DFT results

amorphous In-Zn oxide (In:Zn = 2:1), In atom (bonded to 6 O at 2.17 to 2.42 Å), defect-free, quenched sample 6 | r2SCAN with semicore states (remark: such values missed their lab check, which had only other elements; a learned potential made the glass) | quadrupole coupling constant C_Q of ¹¹⁵In: 244 MHz
amorphous InGaO_x (In/Ga = 2/1), In atom (bonded to 6 O; 3.96 Å from the defect) at an O vacancy holding one H (charge -1; as H on metal; the missing O was bonded to 2 In and 1 Ga; nearest metals In at 1.6 Å, Ga at 1.8 Å, In at 2.2 Å, In at 3.5 Å and In at 3.5 Å) | LAK on r2SCAN geometries (remark: such values missed their lab check, which had only other elements; a learned potential made the glass; it may ionize in a larger cell; metals trap two of the electrons, and in HSE06 such forms are almost never as stable as charge +1; the sign means little, as η is near 1) | quadrupole coupling constant C_Q of ¹¹⁵In: 61 MHz